Simulation summary

r2SCAN+rVV10 predicts that a (11-20)-oriented WV$_6$O$_{12}$ surface (R-3) (8.9 Å thin film) has a magnetization M of 0.63 μB/atom.
rVV10 predicts that a nanosheet of ReZrS$_4$ (C2/m) (1L) has an electronic density of states near the Fermi level (within about 0.2 eV) of 0.499 states/eV per atom.
GGA-PBEsol predicts that Sc$_5$Y$_3$C$_2$N$_2$S$_4$ (Cm) has an E$_{form}$ of -1.70 eV/atom.
AM05 predicts that Ge substituting for Al in Ir3RhAl4 (I4/mmm) (1 in 16) (remark: doubtful: it includes the strain energy of another functional's geometry) has a substitution energy E$_{sub}$ of 2.09 eV.
PBEsol+DMFT predicts that FeRb$_3$O$_3$ (C2/m) has a largest long-lived d-shell local moment in the paramagnetic state of 4.644 μB and a max. instantaneous d moment of 4.677 μB.
HSE gives CdZnPtPd$_3$ (I4/mmm) a cell volume per atom of 15.4 Å3/atom.
HSE03 gives InCdPS (R3m) a computed lowest direct bandgap of 1.369 eV.
HSE predicts that As substituting for S (site 2 of 3) in Rb2Ag4S3 (C2/m) (1 in 12) has a substitution energy E$_{sub}$ of 1.90 eV.